First-principles data

SrMo2O7 in Ibam, #72 by DFT-r2SCAN -> total magnetic moment per atom 0.00 μ_B/atom
Fe3CrO6 in C2 by r2SCAN+U -> total magnetic moment per atom 0.20 μ_B/atom
CsVMo2O8 in P-3m1 by DFT-PBE -> total magnetic moment per atom 0.17 μ_B/atom
Ga2HfS4 in P-3m1, #164 by r2SCAN+rVV10 -> total magnetic moment per atom 0.00 μ_B/atom